Calculated properties

r²SCAN+rVV10 gives the band of the Si-O stretch of OH bonded to Si (mixed with the bend of OH bonded to Si; motion of the slab's own bonds; one mode per cell) at the reacting site before the step Hf-O-H* + SiH3(NiPr2) → Hf-O-SiH3* + HNiPr2 (earlier: HfCl4 binds at O-H and loses Cl as HCl, then H2O replaces the grafted group's Cl with OH, releasing HCl (three times)) on α-cristobalite SiO2(101) with 4.9 single silanols per nm² (1.6 nm² cell) an average length of the bonds undergoing the stretching vibration of 1.614 angstrom, a bond-parallel Cartesian force constant k_∥ between the two bonded atoms of 28.0 eV/Å² and a relative contribution of the named vibration to the band of 49 %. r²SCAN+rVV10 predicts that the band of the Ge-H stretch of GeH bonded to Ge and two Si (2 modes per cell) at the reacting site before the step H* + H* → H2(g) (at the two atoms of one dimer (Ge-H and Ge-H)) on Si(001)-2×1 without spectator adsorbates (supercell cross-section 2.4 nm²) has an average length of the bonds undergoing the stretching vibration of 1.537 angstrom and a bond-parallel Cartesian force constant k_∥ between the two bonded atoms of 15.3 eV/Å².